First-principles data

When LiHP2O6 in C2/c is calculated with r²SCAN, the electron density of states mass is 0.58 m_e, the effective density of conduction states at 300 K is 1.1e+19 per cm³, the distance to the next conduction band is 1.93 eV, the hole mass is 6.7 m_e, the hole density of states mass is 10 m_e and the effective density of valence states at 300 K is 8.1e+20 per cm³. When monoclinic MnV₂O₄ in P2₁/c, monoclinic is calculated with r2SCAN+U, the electron density of states mass is 13 m_e, the effective density of conduction states at 300 K is 1.2e+21 per cm³, the distance to the next conduction band of its spin is 0.00 eV, the hole mass is 5.2 m_e, the hole density of states mass is 8.8 m_e and the effective density of valence states at 300 K is 6.6e+20 per cm³. We ran r2SCAN+rVV10 on triclinic C₈H₅Cl₂NO₂S₄ in P-1, triclinic and found that its electron density of states mass is 8.9 m_e, its effective density of conduction states at 300 K is 6.6e+20 per cm³, its distance to the next conduction band is 0.00 eV, its hole mass is 3.6 m_e, its hole density of states mass is 4.2 m_e and its effective density of valence states at 300 K is 2.1e+20 per cm³. We ran r2SCAN+rVV10 on monoclinic Tl₂PaSb₂S₆ in C2/m, monoclinic and found that its electron density of states mass is 1.2 m_e, its effective density of conduction states at 300 K is 3.2e+19 per cm³, its distance to the next conduction band of its spin is 0.12 eV, its distance to the conduction bottom of the other spin is 0.04 eV, its hole density of states mass is 18 m_e and its effective density of valence states at 300 K is 2e+21 per cm³.